Computed values

r²SCAN gives MoTaSi2 (Pmm2, no. 25) (P = 2.5 GPa) a volume of 15 Å³ per atom.